Calculated properties

## an isolated pair of neutral B and Te atoms, lowest electronic state found, relative to the separate atoms
scalar-relativistic r²SCAN results
remark: not checked against measurements
pair potential V(r) at r = 1 Å: 52.73 eV
pair potential V(r) at r = 1.1 Å: 33.84 eV
pair potential V(r) at r = 1.2 Å: 20.69 eV
pair potential V(r) at r = 1.3 Å: 11.53 eV
pair potential V(r) at r = 1.4 Å: 5.289 eV
pair potential V(r) at r = 1.5 Å: 1.162 eV

## aluminum–zinc neutral-atom pair in isolation, lowest state found, E(AB) − E(A) − E(B)
scalar-relativistic CCSD(T) results
remark: not checked against measurements
pair potential V(r) at r = 1.8 Å: 2.891 eV
pair potential V(r) at r = 2 Å: 1.113 eV
pair potential V(r) at r = 2.2 Å: 0.263 eV
pair potential V(r) at r = 2.4 Å: -0.099 eV

## an isolated pair of neutral C and S atoms, lowest electronic state found, relative to the separate atoms
scalar-relativistic LDA results
remark: not checked against measurements; the basis may hold a barely bound electron too tightly
pair potential V(r) at r = 0.15 Å: 3806.9 eV

## an isolated pair of neutral Mg and Ta atoms, lowest electronic state found, relative to the separate atoms
scalar-relativistic MP2 results
remark: not checked against measurements; lacks spin-orbit coupling, which matters here
pair potential V(r) at r = 1.5 Å: 15.47 eV
pair potential V(r) at r = 1.6 Å: 11.26 eV
pair potential V(r) at r = 1.8 Å: 5.885 eV
pair potential V(r) at r = 2 Å: 2.886 eV
pair potential V(r) at r = 2.4 Å: 0.522 eV
pair potential V(r) at r = 2.6 Å: -0.019 eV

## zinc–tungsten neutral-atom pair in isolation, lowest state found, E(AB) − E(A) − E(B)
scalar-relativistic r²SCAN results
remark: not checked against measurements; lacks spin-orbit coupling, which matters here
pair potential V(r) at r = 1 Å: 160.9 eV
pair potential V(r) at r = 1.1 Å: 101.2 eV
pair potential V(r) at r = 1.2 Å: 64.45 eV
pair potential V(r) at r = 1.3 Å: 41.73 eV
pair potential V(r) at r = 1.4 Å: 27.33 eV
pair potential V(r) at r = 1.5 Å: 18.07 eV

## carbon–calcium neutral-atom pair in isolation, lowest state found, E(AB) − E(A) − E(B)
scalar-relativistic MP2 results
remark: not checked against measurements
pair potential V(r) at r = 1.4 Å: 3.404 eV
pair potential V(r) at r = 1.5 Å: 2.026 eV
pair potential V(r) at r = 1.6 Å: 1.119 eV
pair potential V(r) at r = 1.8 Å: -0.378 eV
pair potential V(r) at r = 2 Å: -1.635 eV

## an isolated pair of neutral Ar and Lu atoms, lowest electronic state found, relative to the separate atoms
scalar-relativistic LDA results
remark: not checked against measurements
pair potential V(r) at r = 2.2 Å: 1.240 eV
pair potential V(r) at r = 2.4 Å: 0.540 eV
pair potential V(r) at r = 2.6 Å: 0.219 eV
pair potential V(r) at r = 2.8 Å: 0.066 eV
pair potential V(r) at r = 3 Å: -0.009 eV
pair potential V(r) at r = 3.25 Å: -0.052 eV

## tin–osmium neutral-atom pair in isolation, lowest state found, E(AB) − E(A) − E(B)
scalar-relativistic LDA results
remark: not checked against measurements; lacks spin-orbit coupling, which matters here
pair potential V(r) at r = 1.8 Å: 4.232 eV
pair potential V(r) at r = 2 Å: -2.040 eV
pair potential V(r) at r = 2.2 Å: -4.355 eV

## boron–selenium neutral-atom pair in isolation, lowest state found, E(AB) − E(A) − E(B)
scalar-relativistic CCSD(T) results
remark: not checked against measurements
pair potential V(r) at r = 0.35 Å: 1018.3 eV
pair potential V(r) at r = 0.4 Å: 727.5 eV
pair potential V(r) at r = 0.45 Å: 522.4 eV
pair potential V(r) at r = 0.5 Å: 381.2 eV
pair potential V(r) at r = 0.6 Å: 215.2 eV
pair potential V(r) at r = 0.7 Å: 130.2 eV

## an isolated pair of neutral In and I atoms, lowest electronic state found, relative to the separate atoms
scalar-relativistic Hartree-Fock results
remark: not checked against measurements
pair potential V(r) at r = 0.35 Å: 9502.2 eV
pair potential V(r) at r = 0.4 Å: 6641.4 eV
pair potential V(r) at r = 0.45 Å: 4830.3 eV
pair potential V(r) at r = 0.5 Å: 3590.5 eV
pair potential V(r) at r = 0.6 Å: 2040.6 eV
pair potential V(r) at r = 0.7 Å: 1200.0 eV

## beryllium–lanthanum neutral-atom pair in isolation, lowest state found, E(AB) − E(A) − E(B)
scalar-relativistic PBE0 results
remark: not checked against measurements
pair potential V(r) at r = 0.9 Å: 77.88 eV
pair potential V(r) at r = 1 Å: 52.60 eV
pair potential V(r) at r = 1.1 Å: 35.25 eV
pair potential V(r) at r = 1.2 Å: 23.32 eV
pair potential V(r) at r = 1.3 Å: 15.31 eV
pair potential V(r) at r = 1.4 Å: 10.06 eV

## an isolated pair of neutral Pd and Hg atoms, lowest electronic state found, relative to the separate atoms
scalar-relativistic LDA results
remark: not checked against measurements
pair potential V(r) at r = 0.4 Å: 8176.8 eV
pair potential V(r) at r = 0.45 Å: 5693.1 eV
pair potential V(r) at r = 0.5 Å: 4085.3 eV
pair potential V(r) at r = 0.6 Å: 2255.1 eV
pair potential V(r) at r = 0.7 Å: 1297.4 eV
pair potential V(r) at r = 0.8 Å: 761.9 eV

## nitrogen–chromium neutral-atom pair in isolation, lowest state found, E(AB) − E(A) − E(B)
scalar-relativistic Hartree-Fock results
remark: not checked against measurements
pair potential V(r) at r = 0.8 Å: 61.79 eV
pair potential V(r) at r = 0.9 Å: 34.83 eV
pair potential V(r) at r = 1 Å: 20.10 eV
pair potential V(r) at r = 1.1 Å: 11.79 eV
pair potential V(r) at r = 1.2 Å: 7.101 eV
pair potential V(r) at r = 1.3 Å: 4.530 eV

## silicon–argon neutral-atom pair in isolation, lowest state found, E(AB) − E(A) − E(B)
scalar-relativistic Hartree-Fock results
remark: not checked against measurements
pair potential V(r) at r = 1 Å: 82.34 eV
pair potential V(r) at r = 1.1 Å: 55.52 eV
pair potential V(r) at r = 1.2 Å: 37.02 eV
pair potential V(r) at r = 1.3 Å: 24.70 eV
pair potential V(r) at r = 1.4 Å: 16.59 eV
pair potential V(r) at r = 1.5 Å: 11.26 eV

## chromium–bromine neutral-atom pair in isolation, lowest state found, E(AB) − E(A) − E(B)
scalar-relativistic CCSD(T) results
remark: not checked against measurements
pair potential V(r) at r = 1.6 Å: 6.128 eV
pair potential V(r) at r = 1.8 Å: 0.152 eV
pair potential V(r) at r = 2 Å: -2.310 eV

## barium–rhenium neutral-atom pair in isolation, lowest state found, E(AB) − E(A) − E(B)
scalar-relativistic PBE0 results
remark: not checked against measurements; lacks spin-orbit coupling, which matters here
pair potential V(r) at r = 2 Å: 1.656 eV
pair potential V(r) at r = 2.2 Å: -0.402 eV
pair potential V(r) at r = 2.4 Å: -1.001 eV

## sodium–tungsten neutral-atom pair in isolation, lowest state found, E(AB) − E(A) − E(B)
scalar-relativistic ωB97M-V results
remark: not checked against measurements; lacks spin-orbit coupling, which matters here
pair potential V(r) at r = 0.9 Å: 143.9 eV
pair potential V(r) at r = 1 Å: 95.13 eV
pair potential V(r) at r = 1.1 Å: 63.35 eV
pair potential V(r) at r = 1.2 Å: 41.90 eV
pair potential V(r) at r = 1.3 Å: 28.00 eV
pair potential V(r) at r = 1.4 Å: 18.81 eV

## argon–tungsten neutral-atom pair in isolation, lowest state found, E(AB) − E(A) − E(B)
scalar-relativistic PBE0 results
remark: not checked against measurements; lacks spin-orbit coupling, which matters here
pair potential V(r) at r = 1.6 Å: 12.61 eV
pair potential V(r) at r = 1.8 Å: 5.754 eV
pair potential V(r) at r = 2 Å: 2.849 eV
pair potential V(r) at r = 2.2 Å: 1.567 eV
pair potential V(r) at r = 2.4 Å: 0.820 eV
pair potential V(r) at r = 2.6 Å: 0.447 eV

## platinum–lead neutral-atom pair in isolation, lowest state found, E(AB) − E(A) − E(B)
scalar-relativistic LDA results
remark: not checked against measurements
pair potential V(r) at r = 1 Å: 381.8 eV
pair potential V(r) at r = 1.1 Å: 243.4 eV

## oxygen–iridium neutral-atom pair in isolation, lowest state found, E(AB) − E(A) − E(B)
scalar-relativistic ωB97M-V results
remark: not checked against measurements
pair potential V(r) at r = 0.2 Å: 9605.3 eV
pair potential V(r) at r = 0.25 Å: 5915.7 eV
pair potential V(r) at r = 0.3 Å: 3832.8 eV
pair potential V(r) at r = 0.35 Å: 2555.7 eV
pair potential V(r) at r = 0.4 Å: 1765.4 eV
pair potential V(r) at r = 0.45 Å: 1258.0 eV

## potassium–iron neutral-atom pair in isolation, lowest state found, E(AB) − E(A) − E(B)
scalar-relativistic LDA results
remark: not checked against measurements
pair potential V(r) at r = 0.5 Å: 943.7 eV
pair potential V(r) at r = 0.6 Å: 523.1 eV
pair potential V(r) at r = 0.7 Å: 283.1 eV
pair potential V(r) at r = 0.8 Å: 161.6 eV
pair potential V(r) at r = 0.9 Å: 98.37 eV
pair potential V(r) at r = 1 Å: 62.31 eV

## magnesium–aluminum neutral-atom pair in isolation, lowest state found, E(AB) − E(A) − E(B)
scalar-relativistic CCSD(T) results
remark: not checked against measurements
pair potential V(r) at r = 0.1 Å: 11600.7 eV
pair potential V(r) at r = 0.125 Å: 8148.7 eV
pair potential V(r) at r = 0.15 Å: 6022.7 eV
pair potential V(r) at r = 0.2 Å: 3582.5 eV
pair potential V(r) at r = 0.25 Å: 2265.1 eV
pair potential V(r) at r = 0.3 Å: 1500.9 eV

## iron–gold neutral-atom pair in isolation, lowest state found, E(AB) − E(A) − E(B)
scalar-relativistic ωB97M-V results
remark: not checked against measurements
pair potential V(r) at r = 0.35 Å: 7388.2 eV
pair potential V(r) at r = 0.4 Å: 5008.6 eV
pair potential V(r) at r = 0.45 Å: 3517.3 eV
pair potential V(r) at r = 0.5 Å: 2538.2 eV
pair potential V(r) at r = 0.6 Å: 1368.6 eV
pair potential V(r) at r = 0.7 Å: 751.3 eV

## an isolated pair of neutral Co and Sn atoms, lowest electronic state found, relative to the separate atoms
scalar-relativistic r²SCAN results
remark: not checked against measurements; r2SCAN's free Co atom has a configuration that isn't the lowest in CCSD(T)
pair potential V(r) at r = 1.6 Å: 8.961 eV
pair potential V(r) at r = 1.8 Å: 1.766 eV
pair potential V(r) at r = 2 Å: -1.172 eV
pair potential V(r) at r = 2.2 Å: -2.234 eV

## germanium–rhenium neutral-atom pair in isolation, lowest state found, E(AB) − E(A) − E(B)
scalar-relativistic r²SCAN results
remark: not checked against measurements
pair potential V(r) at r = 0.35 Å: 8288.5 eV
pair potential V(r) at r = 0.4 Å: 5627.6 eV
pair potential V(r) at r = 0.45 Å: 3956.3 eV
pair potential V(r) at r = 0.5 Å: 2843.9 eV
pair potential V(r) at r = 0.6 Å: 1493.5 eV
pair potential V(r) at r = 0.7 Å: 817.4 eV

## an isolated pair of neutral I and Pt atoms, lowest electronic state found, relative to the separate atoms
scalar-relativistic CCSD(T) results
remark: not checked against measurements; lacks spin-orbit coupling, which matters here
pair potential V(r) at r = 1.2 Å: 138.7 eV
pair potential V(r) at r = 1.3 Å: 88.48 eV
pair potential V(r) at r = 1.4 Å: 55.65 eV
pair potential V(r) at r = 1.5 Å: 34.47 eV
pair potential V(r) at r = 1.6 Å: 20.70 eV
pair potential V(r) at r = 1.8 Å: 5.928 eV

## neon–chromium neutral-atom pair in isolation, lowest state found, E(AB) − E(A) − E(B)
scalar-relativistic CCSD(T) results
remark: not checked against measurements
pair potential V(r) at r = 0.125 Å: 11703.5 eV
pair potential V(r) at r = 0.15 Å: 8490.7 eV
pair potential V(r) at r = 0.2 Å: 4844.2 eV
pair potential V(r) at r = 0.25 Å: 3017.4 eV
pair potential V(r) at r = 0.3 Å: 2023.8 eV
pair potential V(r) at r = 0.35 Å: 1429.8 eV

## isolated neutral Sb–Sb atom pair, lowest state found, E(AB) − E(A) − E(B)
scalar-relativistic Hartree-Fock results
remark: not checked against measurements
pair potential V(r) at r = 1.4 Å: 57.81 eV
pair potential V(r) at r = 1.5 Å: 39.10 eV
pair potential V(r) at r = 1.6 Å: 26.35 eV
pair potential V(r) at r = 1.8 Å: 11.36 eV
pair potential V(r) at r = 2 Å: 4.228 eV
pair potential V(r) at r = 2.2 Å: 1.134 eV

## nitrogen–magnesium neutral-atom pair in isolation, lowest state found, E(AB) − E(A) − E(B)
scalar-relativistic r²SCAN results
remark: not checked against measurements
pair potential V(r) at r = 0.07 Å: 10905.7 eV
pair potential V(r) at r = 0.1 Å: 6478.7 eV
pair potential V(r) at r = 0.125 Å: 4547.4 eV
pair potential V(r) at r = 0.15 Å: 3353.8 eV
pair potential V(r) at r = 0.2 Å: 2033.4 eV
pair potential V(r) at r = 0.25 Å: 1340.2 eV

## iron–bismuth neutral-atom pair in isolation, lowest state found, E(AB) − E(A) − E(B)
scalar-relativistic LDA results
remark: not checked against measurements
pair potential V(r) at r = 0.35 Å: 7710.4 eV
pair potential V(r) at r = 0.4 Å: 5273.9 eV
pair potential V(r) at r = 0.45 Å: 3734.8 eV
pair potential V(r) at r = 0.5 Å: 2703.5 eV
pair potential V(r) at r = 0.6 Å: 1449.6 eV
pair potential V(r) at r = 0.7 Å: 812.3 eV

## aluminum–bromine neutral-atom pair in isolation, lowest state found, E(AB) − E(A) − E(B)
scalar-relativistic CCSD(T) results
remark: not checked against measurements
pair potential V(r) at r = 0.2 Å: 8663.5 eV
pair potential V(r) at r = 0.25 Å: 5421.2 eV
pair potential V(r) at r = 0.3 Å: 3535.5 eV
pair potential V(r) at r = 0.35 Å: 2399.4 eV
pair potential V(r) at r = 0.4 Å: 1697.2 eV
pair potential V(r) at r = 0.45 Å: 1246.1 eV

## isolated neutral Ti–Ti atom pair, lowest state found, E(AB) − E(A) − E(B)
scalar-relativistic r²SCAN results
remark: not checked against measurements; r2SCAN's free Ti atom has a configuration that isn't the lowest in CCSD(T)
pair potential V(r) at r = 1.4 Å: 5.823 eV
pair potential V(r) at r = 1.5 Å: 2.122 eV
pair potential V(r) at r = 1.6 Å: 0.060 eV
pair potential V(r) at r = 1.8 Å: -1.536 eV